Computed values

| compound | space group | system | theory | remark | result |
|---|---|---|---|---|---|
| Sc10Sb3Te3 | P-62m | - | r2SCAN+SOC | - | density of states within about 0.4 eV of the Fermi energy 0.757 states/eV per atom |
| Ta₇Ir | Pm-3, cubic | neutral vacant Ir site, simulation box of 32 atoms | r2SCAN+SOC | - | density of states within about 0.4 eV of the Fermi energy 0.900 states/eV per atom |
| GaAl₆P₃As₄ | Imm2, orthorhombic | neutral vacant Al site (site 1 of 6), supercell size: 28 atoms, reference: pure elements | vdW-DF | doubtful: it includes the strain energy of another functional's geometry | energy of formation 3.77 eV |
| Hf₅N₄ | I4/m, tetragonal | - | HSEsol | - | computed E_gap 0.00 eV |
| pentavanadium octasulfide | C2/m, monoclinic | Hf on the vanadium site (site 1 of 3), on 1 of 10 sublattice sites | r²SCAN | - | substitution energy -2.17 eV |
| Ga2Al3As3Sb2 | Imm2 | (100) surface, 8.3 Å film | LDA | - | computed E_gap 0.71 eV |
| Ag2ZnSiTe4 | I-4 | I substituting for Te, 1 in 20 | SCAN+rVV10 | - | computed largest gap near E_F 0.340 eV; computed ε(lowest unoccupied) − ε(highest occupied) 0.298 eV |
| Zr₃IrRhAuZn₃ | P3, trigonal | In on the Ir site, on 1 of 6 sublattice sites | r²SCAN | - | density of states within about 0.4 eV of the Fermi energy 0.563 states/eV per atom |
| B₇N₄P₃ | Cm, monoclinic | two-dimensional structure, 2-layer stack | r²SCAN | doubtful | ionization energy 4.27 eV |
| strontium peroxide(100) surface | Immm, orthorhombic | 10.5 Å thin film | GGA-PBEsol | - | surface formation energy 0.84 J/m2 |
| In₂Ga₅P₂As₅ | Imm2, orthorhombic | neutral vacant In site (next to 4 As), supercell size: 28 atoms, reference: pure elements | r²SCAN | - | energy of formation 3.52 eV |
| Ga2Te5 | I4/m | Hf substituting for Ga, 1 in 8 | r²SCAN | - | a 8.148 Å; c-axis lattice parameter 6.957 Å; avg. dopant–NN distance (4 neighbors) 2.756 Å; relative change in volume per atom 0.709 % |